Simulation summary

| compound | case | functional | remark | result |
|---|---|---|---|---|
| SiGe (F-43m) with N replacing 3.12% of the Ge atoms (7.3×10²⁰ cm⁻³) | ordered alloy at its undoped r2SCAN lattice constants, regularly spaced neutral dopants with local 3m symmetry, without spin-orbit effects | TASK on r²SCAN geometries | not checked against measurements | calculated average position of the spin-minority impurity-derived gap band with respect to the valence band top 1.04 eV; calculated bottom of the dopant-induced minority-spin band in the bandgap, referenced to the top of the valence band 0.62 eV; calculated E_top − E_VBM of the minority-spin in-gap impurity band 1.21 eV; minority-spin in-gap impurity band filling 0.0 %; dopant (N) contribution to the spin-minority defect band in the gap 10 %; combined contribution of the sites adjacent to the N dopant to the spin-minority defect band in the gap 31 % |
| β-Ga2O3 (C2/m) with substitutional Ce_Ga at a concentration of 1.6×10²¹ cm⁻³ (4.17% of Ga sites) | r2SCAN cell dimensions of the dopant-free crystal, periodic neutral dopants on 6-coordinate sites with O ligands, local point group m, spin-orbit effects excluded | HSE06 on r²SCAN geometries | not checked against measurements | calculated average position of the spin-minority impurity-derived gap band with respect to the valence band top 0.13 eV; calculated bottom of the dopant-induced minority-spin band in the bandgap, referenced to the top of the valence band 0.06 eV; calculated E_top − E_VBM of the minority-spin in-gap impurity band 0.15 eV; minority-spin in-gap impurity band filling 100 %; dopant (Ce) contribution to the spin-minority defect band in the gap 7 %; combined contribution of the sites adjacent to the Ce dopant to the spin-minority defect band in the gap 54 % |